Simulation summary

| Compound | Symmetry | Case | Theory | Remark | E_vac − E_CBM [eV] | measured |
|---|---|---|---|---|---|---|
| AlGa2InP4 | P3m1, trigonal | (11-20) surface, t_film = 9.8 Å | HSE06 | - | 3.67 | - |
| AlCd2AgSe4 | I-42m, tetragonal | (100) surface, t_film = 6.0 Å | HISS | - | 4.22 | - |
| SrGeF6 | Fm-3m | (001) surface, 12.6 Å film | WC | - | 2.82 | - |
| SnMg2SiAs4 | I-4, tetragonal | (100) surface, t_film = 15.0 Å | MGGAC | - | 3.63 | - |
| In3Ga2P4Sb | R3m | (11-20) surface, 6.2 Å film | r2SCAN | - | 4.61 | - |
| PbSe | P63/mmc, hexagonal | (10-10) surface, t_film = 10.9 Å | HSE12+SOC | - | 4.36 | PbSe (Fm-3m): electron affinity 4.2 eV |
| In2PSb | Cm | (010) surface, 10.9 Å film | HISS+SOC | - | 3.86 | - |
| InGaS2 | C2/c | (001) surface, 11.9 Å film | LDA | - | 4.00 | - |
| CoBr2 | P-3m1, trigonal | two-dimensional crystal, 4-layer slab | rVV10 | - | 5.80 | - |
| CrCuS2 | R3m, rhombohedral | (11-20) surface, t_film = 6.9 Å | SCAN | - | 4.80 | - |
| CdMg2N2 | I4/mmm, tetragonal | (110) surface, t_film = 8.8 Å | vdW-DF3-opt1 | - | 3.99 | - |
| ScLaO3 | P21/m, monoclinic | (001) surface, t_film = 6.4 Å | PBEsol | - | 1.79 | - |
| scheelite LuLiF4 | - | (001) surface, t_film = 10.5 Å | HSE06 | - | 1.53 | - |
| Ba2AuP | R3m | (11-20) surface, 6.8 Å film | r2SCAN | - | 2.18 | - |
| SnNaF2Cl | P21/m, monoclinic | (010) surface, t_film = 9.9 Å | vdW-DF3-opt2 | - | 2.20 | - |
| Mg8SiSn3 | - | (111) film, about 12 Å thick | r2SCAN | - | 2.82 | - |
| Ge2SeTe | R3m | (11-20) surface, 6.1 Å film | vdW-DF3-opt2 | - | 4.49 | - |
| Pb2KC2O6F | P63/mmc, hexagonal | two-dimensional crystal, 2-layer slab | r²SCAN+D3(BJ) | - | 1.91 | - |
| rock-salt NaH | - | (001) surface, t_film = 14.3 Å | HSE06@PBE | - | 0.83 | - |
| ULiN2 | I41/amd, tetragonal | (001) surface, t_film = 16.5 Å | r2SCAN | - | 1.81 | - |
| In2Ga3P2Sb3 | Cm | (010) surface, 4.2 Å film | HSE06 | - | 3.45 | - |
| In5P3As2 | C2, monoclinic | (100) surface, t_film = 18.8 Å | PBEsol | - | 3.73 | - |
| MgK2GeS4 | C2, monoclinic | (100) surface, t_film = 3.5 Å | HISS+SOC | - | 2.87 | - |
| CsMo3S3 | P63/m | (0001) surface, 4.4 Å film | LDA | - | 3.78 | - |
| Zr3HfS8 | P2/m, monoclinic | two-dimensional crystal, 2-layer slab | MGGAC | - | 5.41 | - |
| InLiK2As2 | Cmce, orthorhombic | (110) surface, t_film = 14.8 Å | PBEsol+D3(BJ) | - | 2.65 | - |
| Pb3Sn3SeTe5 | P2/m | (110) surface, 7.7 Å film | LDA | - | 4.36 | - |
| In2S2Se | C2/c, monoclinic | (001) surface, t_film = 14.9 Å | TM | - | 5.37 | - |
| AlGaS2Se | Cm, monoclinic | (010) surface, t_film = 11.2 Å | MS-PBEl | - | 3.84 | - |
| BaLi2SiTe4 | I-42m, tetragonal | (100) surface, t_film = 15.0 Å | PBEsol | - | 4.41 | - |
| CuNiO2 | C2/m | (100) surface, 4.8 Å film | HSE06 | doubtful: this k-mesh is coarse for a metal | 3.33 | - |
| Rb2VF2Cl4 | C2/m | (110) surface, 16.8 Å film | HSEsol | - | 4.52 | - |